NbLa3Si6O18 in P1
functional: DFT-r2SCAN
enthalpy of formation: -3.16 eV per atom